Computed values

amorphous InGaZnO4, O atom (bonded to 2 In and 1 Ga at 1.87 to 2.14 Å), defect-free, quenched sample 1 / r2SCAN (remark: such values missed their lab check; a learned potential made the glass) / NQCC C_Q for ¹⁷O 5.92 MHz / η (EFG) 0.74